First-principles data

| formula | space group | case | method | remark | surface energy per unit area [J m-2] |
|---|---|---|---|---|---|
| Co1 Pt1 Zn2(110) slab | Fm-3m | 4.2 Å film | PET-OMat-S (machine-learned potential) | - | 1.33 |
| ilmenite ZnSnO3(11-20) slab | - | 10.6 Å film | MACE-MPA-0 (machine-learned potential) | - | 1.08 |
| ordered PbS0.5Te0.5(11-20) slab | R3m | 12.8 Å film | DFT-r2SCAN | - | 0.27 |
| Ni1 Ru2 Sc3 Sn3(10-10) slab | P-62m | 12.8 Å film | DFT-PBEsol | - | 1.71 |
| Bi2 Ca1 Nb1 O8(010) slab | Cmmm | 7.1 Å film | r²SCAN+D3(BJ)-ATM | - | 0.66 |
| Y6P5As | C2/m | (010) surface, 17.9 Å film | DFT-PBEsol | - | 1.66 |
| Cd1 S1(11-20) slab | R3m | 10.3 Å film | DFT-PBEsol | - | 0.42 |
| Hf4 Rh3 Zn1(100) slab | I4/mmm | 9.2 Å film | r²SCAN+SOC | doubtful: it includes the strain energy of another functional's geometry | 1.63 |
| Cu1 S2 Sb1(110) slab | C2/c | 4.9 Å film | DFT (LDA) | doubtful: it includes the strain energy of another functional's geometry | 0.29 |
| Au1 Cu1 Zn2(100) slab | Pmmn | 4.4 Å film | DFT-r2SCAN | - | 0.95 |
| Ag1 As2(001) slab | P21/c | 11.6 Å film | rev-vdW-DF2 | doubtful: it includes the strain energy of another functional's geometry | 0.91 |
| Cu1 Zr8(001) slab | I4/mmm | 4.2 Å film | MEAM (force field) | - | 2.31 |
| Ni4 P2 Sr1(001) slab | P42/mnm | 7.0 Å film | DFT-r2SCAN | - | 1.44 |
| Cs2 I6 Po1(111) slab | Fm-3m | 20.3 Å film | DFT-PBEsol | - | 0.06 |
| C1 Cr1 Mo1 N1(11-20) slab | P-3m1 | 5.5 Å film | DFT-PBEsol | - | 3.18 |
| Ta3MoGa2C2 | P3m1 | (11-20) surface, 6.2 Å film | PET-MAD-S 1.6 (machine-learned potential) | - | 2.66 |
| Ge1 Hf1 Te1(100) slab | P4/nmm | 5.8 Å film | DFT-PBEsol | - | 1.44 |
| NbNiSi2 | P4/nmm | (100) surface, 5.3 Å film | MACE-MPA-0 (machine-learned potential) | - | 2.27 |
| Ca1 O2 Zn1(001) slab | Pnma | 5.3 Å film | rigid-ion Morse (force field) | - | 1.26 |
| CdSiP2 | I-42d | (110) surface, 10.0 Å film | DFT-r2SCAN | - | 0.81 |
| Ag2 Sr1 Te2(100) slab | I4/mmm | 4.2 Å film | HISS | doubtful: it includes the strain energy of another functional's geometry | 0.36 |
| Ir1 Ni1 O6 Sr2(100) slab | I4/m | 5.5 Å film | MACE-MPA-0 (machine-learned potential) | - | 1.05 |
| Ca1 Co1 Si1(100) slab | P4/nmm | 17.4 Å film | r²SCAN+rVV10 | - | 1.56 |
| Ag1 F4 Sc1(010) slab | P21/c | 12.9 Å film | HISS | doubtful: it includes the strain energy of another functional's geometry | 0.56 |